tetragonal HfNbCN [P4/mmm] by PET-MAD-S 1.6 (machine-learned potential) => volume per atom 11.5 Å3/atom